compound & symmetry & case & functional & remark & result \\
\hline
Si$_{3}$H$_{8}$* → SiH$_{3}$SiH$_{2}$* + SiH$_{3}$* on Cl-precovered, Si-terminated CoSi$_{2}$(111) (9.0 Cl/nm²) & - & A = 1.12 nm² & harmonic transition-state theory on optB88-vdW//rev-vdW-DF2 & the same calculation in rev-vdW-DF2 missed its lab check on clean surfaces' barriers; the layer rearranges into a higher form than its reference, and a lower one may exist; an adsorbed state may be short-lived; the surface itself rearranges; may include a further rebuilding of the surface; only an estimate, as no saddle converged & 300 °C reverse rate constant per site at unit coverages, log10(k/s⁻¹) 9.9 \\
Si vacancy near the SiO$_{2}$/relaxed Si$_{0.5}$Ge$_{0.5}$(001) interface & - & depth in Si$_{0.5}$Ge$_{0.5}$ = 8.9 Å relative to interface 2, first-shell neighbours 2×Ge, 2×Si & hybrid DFT (HSE06) & one site in one model; this method missed its lab check & isotropic Si-29 hyperfine coupling constant of the atom with the largest spin density, charge state -1 -439.7 MHz \\
Mo3Si & Pm-3n & Fe migration by the interstitial mechanism & optB86b-vdW on r²SCAN geometries & - & Fe magnetic moment at the saddle point 0 Bohr magnetons \\
reaction Ru(Me-amd)2(CO)2* → Ru(Me-amd)2(CO)* + CO* on Al/Ru-terminated RuAl(110) & - & Me-amd: N,N'-dimethylacetamidinate & harmonic transition-state theory on RPBE//rev-vdW-DF2 & the barrier may be too low, as DFT didn't follow the whole path & log₁₀ of the forward rate constant k$_{f}$ (s⁻¹) at 200 °C 12.5; log₁₀ of the forward rate constant k$_{f}$ (s⁻¹) at 300 °C 12.7; log₁₀ of the forward rate constant k$_{f}$ (s⁻¹) at 400 °C 12.8; 300 °C reverse rate constant per site at unit coverages, log10(k/s⁻¹) 5.3; log10 of the reactive sticking coefficient at 300 °C -7.3 \\
unmodified iridium (111) & - & ordered monolayer of the phosphonic acid C11H25O3P (R-PO(OH)2 → RPO3H* + ½ H2, R = undecyl), molecular coverage 4.49 nm⁻², 2 per periodic cell & BEEF-vdW on rev-vdW-DF2 geometries & this kind of calculation missed its lab check; such changes were mostly too negative & coating-induced work function change -1.95 eV \\
cubic Y$_{2}$O$_{3}$ & Ia$\bar{3}$ & Cu incorporated on the Y sublattice, charge +2, spin 1, on the Y site with 6 O at a mean 2.28 Å, about C1 symmetry, nucleus: Cu with 4 O at 1.85 to 1.90 Å, part of the defect, 3.05 Å from the atom with the most spin & PBEsol on HSE06 geometries & not checked against measurements; a lower, rearranged state exists & nuclear quadrupole coupling constant e²qQ/h of ⁶³Cu 67.9 MHz \\
one O$_{2}$ molecule on free-standing monolayer 1H-MoS$_{2}$ with two S vacancies, one in each face at the closest possible separation & - & - & HSE06-D3(BJ) on r²SCAN+rVV10 geometries & r2SCAN+rVV10 missed its lab check on the few such cases measured; the molecule can also react with the sheet & physisorption binding energy E$_{b}$ (negative for a bound state) -0.151 eV \\
hydrolysis of the Mo–O bond in the MoO$_{3}$ cluster model MoO$_{2}$(OH)-OMoO$_{2}$OH by H2O in aqueous solution & - & hydrolyzed in pure water, 3 more waters included explicitly & ωB97M-V/SMD//B3LYP-D4 & this method missed its lab check; the change with temperature is unreliable; the metal has fewer neighbors than in many solids, so may react far more easily than its film; the metal may hold too few waters; ωB97M-V's barriers on metals are below measured ones; forms with a further bridge, which can be much lower, were left out & activation free energy at 80 °C (largest rise from the reactants or any earlier minimum) 36.4 kJ mol⁻¹; log10 k (Eyring, per bond, k in s⁻¹, 80 °C, pure water) 7.5; activation free energy at 160 °C (largest rise from the reactants or any earlier minimum) 51.8 kJ mol⁻¹; log10 k (Eyring, per bond, k in s⁻¹, 160 °C, pure water) 6.7 \\
SiH$_{2}$Cl$_{2}$* → SiH$_{2}$Cl* + Cl* step on Ni/Si-terminated NiSi(111) carrying 1.3 preadsorbed N,N'-diisopropylacetamidinate (iPr-amd) ligands per nm² & - & 1.54 nm² cell, iPr-amd: N,N'-diisopropylacetamidinate & harmonic transition-state theory on RPBE//rev-vdW-DF2 & the reactant is unbound in this method, so this means little & log₁₀ of the forward rate constant k$_{f}$ (s⁻¹) at 200 °C 2.3; log₁₀ of the forward rate constant k$_{f}$ (s⁻¹) at 300 °C 3.9; log₁₀ of the forward rate constant k$_{f}$ (s⁻¹) at 400 °C 5.1 \\
otherwise H-covered Si(001)-2×1, with its top layer of Ge & - & reaction SnH2* → Sn* + H2(g) (elimination from an adsorbed fragment; the group's H leaves with one of its own H atoms) bridging the two atoms of one dimer (Ge and Ge), simulation cell of area 2.36 nm² & HSE06-D3(BJ)//r²SCAN+rVV10 & its k-points omit Γ, so the gap may be too wide & theoretical thin-slab band gap including surface states before the reaction 2.27 eV; E$_{HOMO}$ − E$_{vac}$ of the slab before the reaction step -5.25 eV; lowest unoccupied eigenvalue of the slab prior to the step (E$_{vac}$ = 0) -2.98 eV; theoretical E$_{LUMO}$ − E$_{HOMO}$ of the thin slab after the step (surface states counted, any volatile product removed) 1.30 eV; energy of the slab's highest occupied state with respect to vacuum after reaction and desorption of any gaseous byproduct -4.90 eV; lowest unoccupied eigenvalue of the final-state slab (E$_{vac}$ = 0, any gas-phase product removed) -3.60 eV \\
periodically repeated stack of (100)-oriented TiO$_{2}$ and SnO$_{2}$ layers on a common anatase lattice & - & 2 and 1 cation planes in turn, stress-free, space group Imma, the ideal anatase cell's axes & DFT (PBEsol) & not checked against measurements & cell parameter a 3.810 Å; b 3.876 Å; c 9.884 Å; formula unit volume V$_{fu}$ 36.49 Å³ \\
reaction AlCpI* → AlI* + (Cp)* on Al-terminated NiAl(100) & - & - & rev-vdW-DF2 & this method missed its lab check; an adsorbate's ring lies on the surface, and has nearly left its metal; the barrier may be far too high, as the path may not begin at the reactant's lowest pose; further bonds break past the saddle & E$_{a}$ from the adsorbed reactant 0.56 eV \\
bixbyite In2O3 & Ia-3 & N on O's site next to N on O's site, charge +2, spin 1, about C2 symmetry, nucleus: In with 6 O at 2.12 to 2.23 Å, 4.83 Å from the atom with the most spin, mean of 2 alike & DD-PBE0 on HSE06 geometries & - & spin density integrated over the atom's Voronoi cell 0.001 electrons \\
ferroelectric orthorhombic HfO$_{2}$ & - & C incorporated on the O sublattice complexed with Si incorporated on the Hf sublattice, charge -1, spin 1/2, on the O site with 4 Hf at a mean 2.18 Å, about C1 symmetry, nucleus: Hf with 6 O at 2.05 to 2.29 Å and 1 C at 2.42 Å, 2.42 Å from the atom with the most spin & hybrid DFT (HSE06) & this charge is never the stable one; the electron may be partly the host's own & spin density integrated over the atom's Voronoi cell 0.007 electrons; d-projected spin magnetization within the atom's PAW sphere 0.005 electrons \\
O-site vacancy in amorphous quaternary In–Ga–Zn–O, In:Ga:Zn = 10:1:1 & - & mean over samples & HSE06 + transition-state theory with r²SCAN prefactors & a learned potential made the glass; not checked against measurements & log10 of the defect diffusion coefficient in cm²/s at 100 °C, with the Fermi level at the CBM and trapping at charge 0 -19.8; log10 of the defect diffusion coefficient in cm²/s at 200 °C, with the Fermi level at the CBM and trapping at charge 0 -15.9; log10 of the defect diffusion coefficient in cm²/s at 300 °C, with the Fermi level at the CBM and trapping at charge 0 -13.5; log10 of the defect diffusion coefficient in cm²/s at 400 °C, with the Fermi level at the CBM and trapping at charge 0 -11.8 \\
reaction CH$_{3}$CH$_{2}$I* → CH$_{3}$CHI* + H* on Ru(0001) precovered with 1.3 COD per nm² & - & 1.59 nm² cell, cod: 1,5-cyclooctadiene & optB88-vdW//rev-vdW-DF2 & the same calculation in rev-vdW-DF2 missed its lab check on clean surfaces' barriers; a lower path, on which other bonds change too, may exist; a reactant or product has no intact minimum; further bonds break past the saddle & E$_{a}$ from the adsorbed reactant 0.98 eV \\
wurtzite GaN & P63mc & Sc on Ga's site next to interstitial N, charge -1, C1 symmetry, local vibrational mode: the 4th highest of 5, in a phonon gap & DFT (r2SCAN) & its lab check passed, but had no case like this; the structure may be metastable in r2SCAN & change in harmonic vibrational frequency on ¹⁵N labelling of the ¹⁴N atom of the defect -4.6 cm⁻¹ \\
o-Hf$_{0.5}$Zr$_{0.5}$O$_{2}$(100) on a-Al$_{2}$O$_{3}$ & - & Al atom (bonded to 5 O at 1.79 to 1.86 Å; 2.4 Å from the defect's centre; 0.8 Å into the amorphous Al2O3 from the interface) at an O vacancy (charge +2; at the interface) in a stack & HSE06 ΔSCF & atoms' shifts narrowly missed their lab check; one small model of the interface; the alloy is an ordered stand-in; the frozen core made Al's shifts 12% off in test molecules & Al 2p binding energy shift with respect to the same atom without the defect 0.63 eV \\
gaseous Mg(NEtMe)(OH) & - & name: (ethylmethylamido)(hydroxo)magnesium & binary-encounter-Bethe (BEB) theory on G0W0 levels//ωB97X-D3(BJ) & not checked against measurements & Maxwellian electron-impact ionization rate coefficient at T$_{e}$ = 2 eV 7.2e-16 m³/s; Maxwellian electron-impact ionization rate coefficient at T$_{e}$ = 3 eV 4.5e-15 m³/s; Maxwellian electron-impact ionization rate coefficient at T$_{e}$ = 5 eV 2.5e-14 m³/s; Maxwellian electron-impact ionization rate coefficient at T$_{e}$ = 10 eV 1.2e-13 m³/s \\
α-Al$_{2}$O$_{3}$ (0001) (hydroxylated, bridging OH: 15.3 nm⁻²) & - & Cr atom (in C5CrO5; bonded to 5 C, and to O of the surface) of the adsorbed product of the step Cr(CO)6 → Cr(CO)5* + CO, adsorbed at an areal density of 0.73/nm² & r²SCAN on r²SCAN+rVV10 geometries & the product may have lower forms & ground-state Bader charge of Cr 1.25 e; Cr Bader charge (core-hole state, incl. hole charge) 1.06 e; extra electrons in the adsorbate's Bader volumes with the core hole relative to the ground state (overestimate of charge transfer) 0.17 \\
the aqueous oxidation of the Si-H bond of SiH(NH2)2-H (a cluster model of hydrogen-rich nitride or polysilazane) by peracetic acid & - & 3 further explicit waters, etchant at 1 mol/L, multistep oxidation & ωB97M-V/C-PCM//B3LYP-D4 & this method missed its lab check; no saddle was found, so a constrained structure stands in for it; in ωB97M-V/SMD it lies below a neighboring minimum, so is no barrier from that side & Gibbs free energy change at 25 °C from the separated reactants to transition state 1 (Si-O bond-forming step) 33.8 kJ mol⁻¹ \\
a-In-Ga-O (cation ratio In:Ga = 1:5) & - & Ga atom (neighbours O at 1.83, 1.84, 1.99 and 2.26 Å; H at 1.57 Å; nearest metal In at 3.05 Å; 1.57 Å from the defect) at interstitial H (charge -1; as H on metal; nearest metals Ga at 1.6 Å, In at 2.1 Å, Ga at 3.0 Å, Ga at 3.0 Å and Ga at 3.3 Å) & LAK ΔSCF on r²SCAN geometries & not checked against measurements; a learned potential made the glass; usually not the lowest form at this charge; without the cell's charged background, about 0.2 eV higher per unit of positive charge & Ga 2p BE shift vs. mean Ga BE of the defect-free film -0.54 eV \\
scission of the Si-N bond of Si(OH)$_{3}$-NHSi(NH$_{2}$)$_{3}$ (a Si3N4 model cluster) by HF$_{2}$⁻ in aqueous solution & - & microsolvated by 3 extra waters, 1 mol/L etchant, associative route & LC-ωPBE-D3(BJ)/SMD//B3LYP-D4 & this method missed its lab check; ωB97M-V's Si-N barriers are far below those from measured etch rates & activation free energy at 25 °C (largest rise from the reactants or any earlier minimum) 62.0 kJ mol⁻¹; log10 of the Eyring rate constant per bond (s⁻¹) at 25 °C and 1 M etchant 1.9 \\
InGaZnO$_{4}$ (amorphous, low density, 4.75 g/cm³) & - & Zn atom (bonded to 5 O; to 4 O without the defect; 3.85 Å from the defect) at an O vacancy (charge +2; the missing O was bonded to 2 Ga and 2 Zn; nearest metals Ga at 1.7 Å, Zn at 2.1 Å, Ga at 2.5 Å, Zn at 2.7 Å and Ga at 3.1 Å) & DFT (r2SCAN) & such values missed their lab check; a learned potential made the glass; includes a lasting rearrangement of the glass; the sign means little, as η is near 1 & ⁶⁷Zn quadrupolar coupling constant C_Q -18.7 MHz; electric field gradient asymmetry parameter 0.90 \\
hydroxylated anatase TiO$_{2}$ (001) facet with 4.7 singly coordinated OH groups per nm² & - & C atom (in C5H9N2, which has no bond to the surface; bonded to H, C and N; one of 2 alike) of reacted 1,3-dimethylimidazol-2-ylidene (turned into C5H9N2 (with H from the slab, with no bond to the surface)), adsorbed at an areal density of 0.78/nm² & r²SCAN+rVV10 & the real surface's full reconstruction is left out; other products may be lower & d(C–H) 1.08 Å; carbon–carbon bond length 1.36 Å; d(C–N) 1.38 Å; height along the surface normal, measured from the adsorbate-free slab's topmost heavy atom 1.9 Å \\
tetragonal SrTiO$_{3}$ & I4/mcm & Ti vacancy, total magnetic moment 1 μB for q = -3 and 0 μB for q = -4 & DFT (r2SCAN) & one charge is never the lowest (negative U); one charge would lose its carrier to a band; depends on the cell's size; may include a distortion of the host itself; from an extrapolated curve; such values missed their lab check & energy released on relaxing charge state -3 from the equilibrium geometry of charge state -4 to its own 1.25 eV; dimensionless Huang–Rhys coupling constant S for the defect relaxing in charge state -3 from its charge -4 geometry 36 \\
second intermediate species formed when an aqueous HF$_{2}$⁻ ion breaks the germanium–oxygen bond of the GeO model compound Ge(OH)-OGeOH & - & 3 further explicit waters, etchant at 1 mol/L, associative path; at this point: adduct & ωB97M-V/SMD//B3LYP-D4 & - & Ge-O Wiberg bond order (bond to the leaving group) 0.48; intrinsic atomic orbital (IAO) charge on the Ge center 0.88 e; q$_{IAO}$(leaving O) -0.76 e; Wiberg bond index (WBI) for the new Ge-F bond 0.52 \\
reactant complex of the gas-phase insertion TaH3Cp2 + SiHCl → TaH2(SiH2Cl)Cp2 & - & singlet spin state & PBE0-D3(BJ)//ωB97X-D3(BJ) & not checked against measurements & 298 K enthalpy referenced to the isolated reactants -111.5 kJ mol⁻¹ \\
H_i near the HfO$_{2}$/GaN(0001) interface & - & 0.1 Å into the GaN from interface 2, the N face, (000-1), of GaN against HfO2, bonded to 1 N at charge +1, bonded to 2 Hf at charge -1, Fermi level at the VBM of GaN, against H2 molecules & HISS & one site in one model; not checked against measurements & formation energy, charge state +1 -3.21 eV; formation energy, charge state -1 3.53 eV \\
zinc blende GaAs & F$\bar{4}$3m & Mg incorporated on the Ga sublattice complexed with interstitial H, charge -1, spin 1/2, about Cs symmetry, nucleus: Ga with 4 As at 2.46 to 2.57 Å, 4.21 Å from the atom with the most spin & r²SCAN on HSE06 geometries & this charge is never the stable one; not fully relaxed; the isotropic part lacks core polarization; in a test radical the isotropic part was over 25% off the all-electron value & ⁶⁹Ga isotropic hyperfine coupling 1325 MHz; axial hyperfine coupling constant b of ⁶⁹Ga (with A∥ = a + 2b) 42.3 MHz \\
gaseous WHCl & - & name: chlorohydridotungsten & binary-encounter-Bethe (BEB) theory on G0W0 levels//ωB97X-D3(BJ) & not checked against measurements & 10 eV total electron ionisation (EI) cross-section 0.408 Å²; 12 eV total electron ionisation (EI) cross-section 1.14 Å²; 15 eV total electron ionisation (EI) cross-section 3.00 Å²; 20 eV total electron ionisation (EI) cross-section 5.61 Å²; 30 eV total electron ionisation (EI) cross-section 8.54 Å²; 50 eV total electron ionisation (EI) cross-section 10.3 Å² \\
non-crystalline In–Ga–Zn oxide with [In]:[Ga]:[Zn] = 2:1:3 & - & O atom (bonded to 2 Ga and 1 Zn; 3.64 Å from the defect) at interstitial H (charge -1; as H on metal; nearest metals Zn at 1.6 Å, In at 1.9 Å, Zn at 2.4 Å, Zn at 2.5 Å and Ga at 2.9 Å) & DFT (r2SCAN) & not checked against measurements; a learned potential made the glass; usually not the lowest form at this charge; without the cell's charged background, about 0.2 eV higher per unit of positive charge; with the core hole its sign may differ & O 1s BE shift (initial state only) vs. mean O BE of the defect-free film 0.29 eV; initial-state O 1s core-level binding energy shift relative to the same atom in the defect-free structure -0.05 eV \\